Calculated properties

Task: estimate the ωB97M-V//ωB97X-D3(BJ) result for the gas-phase ligand exchange Pt(MeCp)(CH3)3 + SiH2Cl2 → PtH(MeCp)(CH3)2 + SiHCl2CH3 (remark: not checked against measurements; part of the path wasn't followed, so the barrier may be higher).
Answer: activation enthalpy ΔH‡ at 298 K for the singlet pathway from isolated reactants 148.3 kJ mol⁻¹

Task: estimate the ωB97M(2)//PBE0-D3(BJ) result for the gas-phase reaction Al(CH3CH(CH3)O)(CH3)2 → AlH(CH3)2 + CH3C(CH3)O (remark: the same calculation in ωB97M-V missed its lab check on main-group barriers; the saddle lies below the separated products).
Answer: activation enthalpy at 298 K (one step) 137.3 kJ mol⁻¹

Q: What does ωB97M-V//PBE0-D3(BJ) give for the gas-phase reaction WOF4 + NH3 → WOF3(NH2) + HF (remark: not checked against measurements; the barrier from the reactants' complex may be much higher)?
A: The one-step activation enthalpy at 298 K relative to the separated reactants is 75.8 kJ mol⁻¹, the one-step Gibbs free energy barrier at 298 K and 1 bar relative to the separated reactants is 119 kJ mol⁻¹, the one-step Gibbs free energy barrier at 500 K and 1 bar relative to the separated reactants is 148 kJ mol⁻¹ and the one-step Gibbs free energy barrier at 700 K and 1 bar relative to the separated reactants is 177 kJ mol⁻¹.

Q: What does PW6B95-D3(BJ)//ωB97X-D3(BJ) give for the gas-phase protolysis Pt(CH3)3Cp + HCOOH → Pt(HCOO)(CH3)2Cp + CH4 (remark: the same calculation in ωB97M-V missed its lab check on activation energies)?
A: The activation enthalpy ΔH‡ at 298 K for the singlet pathway from isolated reactants is 127.9 kJ mol⁻¹.